At the r2SCAN level, W2TiSnS8 in C2/m, no. 12 (remark: doubtful: the cell and its end members may not have kept one structure) shows a mixing enthalpy with respect to Imma WSnS4 and Imma WTiS4 of -7.353 meV/atom.